Simulation summary

AsLa2Se (space group P4/mmm, no. 123) by DFT-PBEsol => DOS within ~0.4 eV of E_F 0.387 states/eV per atom
In2Al3Sb5 (space group Cm), Ga substituting for In, 1 in 6 by PET-OMat-S (machine-learned potential) => substitution energy -0.1 eV
IrLaO6Sb (space group P312, no. 149), neutral fluorine interstitial, 27-atom supercell by hybrid DFT (HSE06) => DOS within ~0.4 eV of E_F 0.133 states/eV per atom, spin polarisation in the vicinity of the Fermi level -86.54 %, total magnetization of the cell 4 μB, highest spin magnetic moment among all atomic sites 0.949 μB
C4Ge3Si6Sn (space group P1, no. 1), boron substitutional on silicon (site 1 of 6), on 1 of 18 sublattice sites by DFT-PBEsol => DOS within ~0.4 eV of E_F 0.162 states/eV per atom
As2B4PSb (space group Pmm2, no. 25), sulfur substitutional on phosphorus, on 1 of 8 sublattice sites by hybrid DFT (HSE06) => calculated max. energy gap near E_F 0.915 eV, calculated HOMO-LUMO gap 0.000 eV
Au4MgTi (010) surface (space group Cmmm, no. 65), thickness t = 8.6 Å by DFT (r2SCAN) => WF 5.0 eV
BrCs (10-10) surface (space group P6_3/mmc, no. 194), thickness t = 12.9 Å by MS2 => ionization energy 4.9 eV [experimental value: BrCs (Pm-3m): ionisation energy = 7.29 eV (photoelectric threshold)]
NTiZr2 (11-20) surface (space group P6_3/mmc, no. 194), thickness t = 6.3 Å by HISS => WF 3.0 eV